First-principles data

Calculations on the (40-3) surface of Lu2I2Cl (C2/m) with r²SCAN+rVV10 yield a surface energy per unit area of 0.10 J/m^2.

With DFT (PBEsol), we obtain for the (001) face of Ta2NiOs2Rh intermetallic (Pmma, no. 51) (non-spin-polarized) a surface energy per unit area of 2.89 J/m^2.

Calculations on Ca3(AsO4)2(10-1) (C2/c, no. 15) with r2SCAN meta-GGA yield a surface energy per unit area of 0.83 J/m^2.

With r²SCAN+rVV10, we obtain for the (11-20) surface of Na3Li3Sb2 (P3m1) a surface energy per unit area of 0.56 J/m^2.

Calculations on the (100) face of TaIrAu intermetallic (Pnma, no. 62) with r2SCAN meta-GGA yield a surface energy per unit area of 1.84 J/m^2.

Calculations on the (011) face of BaPbSe2 (barium lead selenide) (P2_1/c, no. 14) with r2SCAN meta-GGA yield a surface energy per unit area of 0.33 J/m^2.

With DFT (PBEsol), we obtain for C49 TiSi2(101) a surface energy per unit area of 1.90 J/m^2.

With r²SCAN+rVV10, we obtain for antifluorite Li2Te(111) a surface energy per unit area of 0.34 J/m^2.

Calculations on the (20-1) surface of Nb35WN18 (Cm) with r2SCAN meta-GGA yield a surface energy per unit area of 2.60 J/m^2.

Calculations on Ac5Ni6Rh4B10C5(118) (I-4m2, no. 119) (non-spin-polarized) with r2SCAN meta-GGA yield a surface energy per unit area of 1.29 J/m^2.

Calculations on the (112) face of Ni2CrTh4N7 (nickel chromium thorium nitride) (Immm, no. 71) with r²SCAN+rVV10 yield a surface energy per unit area of 1.81 J/m^2.

With r2SCAN meta-GGA, we obtain for the (10-10) face of AlSb (aluminum antimonide) (P6_3mc, no. 186) a surface energy per unit area of 0.70 J/m^2.